When the first intermediate of Sc–O bond scission in ScCl2(H2O)-OSc(OH)2(H2O) (Sc2O3 cluster model) by aqueous HF2⁻ (3 further explicit waters, etchant at 1 mol/L, a path on which the metal first binds the new group; at this point: with the bond whole and a new group other than water on the metal) is calculated with ωB97M-V/SMD//B3LYP-D4, the WBI(Sc–O_leaving) is 0.46, the central Sc atomic charge (IAO) is 1.18 e, the leaving-oxygen IAO charge is -0.82 e and the Sc-F Wiberg bond order (new bond) is 0.65.
We ran r2SCAN+rVV10 on one NO molecule in porous organosilicate glass (SiCOH) with two methyl groups to three Si (modelled as Si27C18O45H54) (at one cell's lowest site, centred 2.9 Å from the nearest atom of the undisturbed glass, closest contact O to H 2.90 Å, at rest) (remark: the glass is a bond-switching model; the search can miss sites where the gas takes an electron or reacts) and found that its Bader charge q_mol of the molecule is -0.01 e, its spin population on the molecule normalised to that of the free molecule is 0.99, its separation of the bonded atoms in the molecule is 1.166 Å, its maximum displacement magnitude among the glass matrix atoms is 0.10 Å and its distortion energy of the glass matrix is 0.00 eV.
We ran r2SCAN+rVV10 on the reaction OMe* + H* → MeOH (ligand's removal by adsorbed hydrogen; following MeOH → OMe* + H*) on pristine Ta(110) surface (1.23 nm² cell) (remark: not checked against measurements) and found that its activation energy barrier (Ea) is 2.70 eV, its Eb,rev referenced to the adsorbed products is 0.04 eV and its overall energy barrier including desorption (largest rise from any state to a later one) is 3.77 eV.
When F at the coincidence interface of Al(111) with Ti-terminated TiN(111) (most stable interstitial site, one solute atom per 0.90 nm², matched at 13:12 surface cells, rotated by 16.1°, TiN strained by -1.7% and -1.7%) is calculated with r2SCAN meta-GGA (remark: not checked against measurements; an idealized interface, with no sites tried inside the TiN), the segregation energy from its most stable form, off the lattice sites beside an empty Al site, in bulk Al (negative if bound) is -0.36 eV.
When a Co-for-In substitution in bixbyite In2O3 (on the In site with 6 O neighbours at a mean 2.18 Å, net spin 3 μB at charge +1 and 4 μB at charge 0, in a metastable form at charge +1) is calculated with DD-r2SCAN (remark: the host also self-traps holes; from an extrapolated curve; such barriers missed their lab check, and real ones can be far lower), the hole capture barrier Eb (classical, CCD, initial charge state q = 0) is 0.00 eV.
When the aqueous cleavage of the Ge-Ge bond of GeH3-GeH3 (a cluster model of germanium) by water (helped by H3PO4) (3 further explicit waters, etchant at 1 mol/L, direct path with no adduct) is calculated with PBE0-D3(BJ)/SMD//B3LYP-D4 (remark: this method missed its lab check; the change with temperature is unreliable; ωB97M-V's barriers for Ge and SiGe are far above those from measured etch rates), the per-bond log10 TST rate (rate in s⁻¹) for 1 M etchant at T = 80 °C is -13.9 and the per-bond log10 TST rate (rate in s⁻¹) for 1 M etchant at T = 160 °C is -10.7.
When C on O's site next to Zn on Al's site in α-Al2O3 [R-3c] (charge 0, spin 1/2, about C1 symmetry, nucleus: O with 4 Al at 1.83 to 1.98 Å, 2.5 Å from the atom with the most spin) is calculated with HSE06 hybrid DFT (remark: this charge is never the stable one), the ¹⁷O isotropic hyperfine coupling constant is -22.6 MHz, the anisotropic ¹⁷O hyperfine coupling constant b (A∥ = a + 2b) is -9.23 MHz, the ¹⁷O nuclear quadrupole coupling e²Qq/h is 2.63 MHz, the EFG asymmetry parameter η is 0.32, the N↑ − N↓ in the atom's Voronoi cell is 0.054 electrons and the net s-electron spin within the atom's projector augmented-wave sphere is 0.003 electrons.
When the transition state for diffusion of N into the Si/Ti-terminated TiSi(210) surface (axes b < c < a, the most weakly bound atom of an adsorbed layer of 10.3 N atoms/nm² (10 per cell), with the others left on the surface, between its most stable site up to 2.15 Å deep and that 2.15 to 4.3 Å deep) is calculated with rev-vdW-DF2 (remark: the layer reconstructs the surface, and other reconstructions may be lower), the maximal host-lattice displacement u_max produced jointly by all N atoms in the cell is 2.19 Å and the elastic energy stored in the cell's host lattice by all its nitrogen atoms is 9.84 eV.
When C at an interstitial site in HfB2 [No. 191] (most stable site, C next to 2 B, C taken from CH4 with release of H2) is calculated with RPBE on rescaled r2SCAN geometries (remark: not checked against measurements), the energy of solution ΔE_sol (ZPE not included) is 6.46 eV and the energy of solution corrected for zero-point vibrations using r2SCAN frequencies is 5.97 eV.
We ran r2SCAN on HSE06 geometries on a Sc-for-Ga substitution adjacent to a missing Ga atom in GaN (charge -1, spin 1, about Cs symmetry, nucleus: N with 2 Ga at 1.85 Å and 1 Sc at 1.97 Å, 3.4 Å from the atom with the most spin) (remark: in a test radical the isotropic part was over 25% off the all-electron value) and found that its a_iso(¹⁴N) is 5.62 MHz and its dipolar hyperfine coupling T of ¹⁴N (A∥ = A_iso + 2T) is 2.57 MHz.
When Ti on Hf's site next to Zr on Hf's site in monoclinic HfO2 [P21/c] (charge -1, spin 1/2, about C1 symmetry, nucleus: Zr with 7 O at 2.03 to 2.29 Å, part of the defect, 3.85 Å from the atom with the most spin) is calculated with DD-PBE0 on HSE06 geometries (remark: not checked against measurements), the e²qQ/h (⁹¹Zr) is -29.1 MHz.
When Ge(111):H (one H atop each top-layer Ge atom) at an added H coverage of 4.8 per nm² (1.25 nm² cell) is calculated with HSE06//r2SCAN+rVV10 (remark: a rebuilt layer, which a real surface needn't reach; r2SCAN+rVV10 missed its lab check on level shifts), the vacuum-level shift ΔE_vac from the unmodified surface, with the slab-interior potential as reference is 0.06 eV.
We ran r2SCAN meta-GGA on a Ca-for-Zr substitution adjacent to H at an interstitial site in m-ZrO2 (in its lowest form at each charge) (remark: the pair may not be bound; not checked against measurements) and found that its Ω_rel for q = -3 with EF at the valence-band maximum is 14.3 Å3, its relaxation volume at charge -3, Fermi level at the bottom of the conduction band is 14.0 Å3, its dΔE_f/dε for (001) in-plane biaxial strain (positive in tension), q = -3, εF = 0 at the VBM is -239 meV/% and its dE_f/dε (uniaxial stress ∥ [100], tensile ε > 0, q = -3, EF = E_VBM) is -181 meV/%.
When the Ir-H pair (Ir on Cu's site and interstitial H) in Cu [Fm-3m] (108-site supercell, 1.74 Å apart, sharing 4 host neighbours, H beside 5 Cu) is calculated with RPBE on rescaled r2SCAN geometries (remark: not checked against measurements), the binding energy Eb (positive values indicate an attractive interaction) is 0.196 eV.
When a Ga atom (neighbours O at 1.82, 1.87, 2.04 and 2.12 Å; H at 1.69 Å; nearest metal Zn at 2.72 Å; 1.67 Å from the defect) at an O vacancy holding one H (charge +1; as H on metal; the missing O was bonded to 2 In and 1 Ga; nearest metals Ga at 1.7 Å, In at 2.2 Å, In at 2.3 Å, Ga at 3.0 Å and Zn at 3.1 Å) in low-density amorphous InGaZnO4 (4.75 g/cm³) is calculated with HSE06 on r2SCAN geometries (remark: such values missed their lab check; a learned potential made the glass), the ⁷¹Ga quadrupolar coupling constant C_Q is 16.8 MHz and the EFG asymmetry parameter η is 0.48.
We ran r2SCAN+rVV10 on the band of the skeletal bend at C bonded to Co, O and three Rh (mixed with the antisymmetric Co-C stretch of CH bonded to two C and Co; antisymmetric Rh-C stretch of C bonded to Co, O and three Rh; one mode per cell) at the reacting site after the step CoCp(CO)2 → Co(C5H5)(CO)* + CO* on pristine Rh(111) (1.0 nm² cell) (remark: such values missed their lab check in r2SCAN+rVV10; the product may have lower forms) and found that its vibrational frequency in the harmonic approximation is 365 cm^-1 and its harmonic band position after H → D exchange is 355 cm^-1.
When an In atom (bonded to 6 O; 3.12 Å from the defect) at an O vacancy (charge 0; the missing O was bonded to 1 In and 2 Zn; nearest metals Zn at 1.6 Å, Zn at 1.6 Å, In at 1.8 Å, In at 3.1 Å and In at 3.6 Å) in amorphous indium zinc oxide with an atomic In:Zn ratio of 5:1 is calculated with r2SCAN meta-GGA (remark: such values missed their lab check, which had only other elements; a learned potential made the glass), the ¹¹⁵In NQCC (C_Q) is -262 MHz and the EFG asymmetry parameter η is 0.59.
When a free-standing wurtzite (P6_3mc) AlN(0001) slab with 7 cation layers (2×2 cell, with 3 × (OH⁻ added on the positive face and H⁺ added on the negative face), doped with 1 Ga for Al per 33 Å² cell, dopants in the outermost cation layer at the polarization's negative face) is calculated with LDA on r2SCAN+rVV10 geometries (remark: not checked against measurements), the solution energy (taking up wurtzite GaN and giving off wurtzite AlN) is -0.074 eV per Ga.
We ran RPBE//rev-vdW-DF2 on the Ir(acac)3* → Ir(acac)2* + acac* step on iridium (211) bearing 1.1 adsorbed acetylacetonate per nm² (1.82 nm² cell, acac: acetylacetonate) (remark: DFT didn't follow the whole path; the reactant is unbound in this method, so this means little) and found that its activation barrier relative to the adsorbed reactant is 1.27 eV.
We ran ωB97M-V//ωB97X-D3(BJ) on gaseous AlMe2(hmds) (name: (bis(trimethylsilyl)amido)dimethylaluminium) (remark: the ion is at best metastable) and found that its Al 3p character of the added electron's orbital in the geometry-optimised anion is 54 %, its Al 3s character of the added electron's orbital in the geometry-optimised anion is 16 %, its H 1s character of the added electron's orbital in the geometry-optimised anion is 7 %, its C 2p character of the added electron's orbital in the geometry-optimised anion is 5 %, its C 2s character of the added electron's orbital in the geometry-optimised anion is 4 % and its contribution from outside the free atoms' occupied shells to the extra electron's orbital in the optimised anion is 8 %.
When gaseous MgCp2 (name: bis(cyclopentadienyl)magnesium) is calculated with binary-encounter-Bethe (BEB) theory on Hartree-Fock orbitals with an ωB97M-V threshold (remark: this method missed its lab check), the maximum total electron ionization cross section σ_max is 24.2 Å².
When a single Zr-for-Al substitution 4.1 Å under the mixed Al–Co termination of CoAl(110) is calculated with r2SCAN+rVV10 on rescaled rev-vdW-DF2 geometries (remark: the same calculation in rev-vdW-DF2 missed its lab check on pure metals; the slab may have a lower magnetic state), the E_f(Zr_Al) with respect to solid Zr and Al is 1.22 eV.
When Co_i in amorphous MgAl2O4 (charge +1, mean over cells) is calculated with r2SCAN meta-GGA (remark: a learned potential made the glass), the Bader charge of Co at the transition state of migration is 0.64 e, the total magnetic moment at the transition state of migration is 2 μB, the closest-atom distance from Co in the transition-state configuration for migration is 1.89 Å and the strain energy of the glass at the transition state of migration is 2.13 eV.
We ran r2SCAN meta-GGA on tungsten substituting for zinc together with added hydrogen near the amorphous Al2O3/amorphous InGaZn4O7 interface (2.7 Å into the amorphous InGaZn4O7 from interface 1) (remark: one site in one model; shallow levels aren't counted; includes a wider rearrangement of the stack) and found that its charge state stable throughout the band gap of amorphous InGaZn4O7 is 5 e.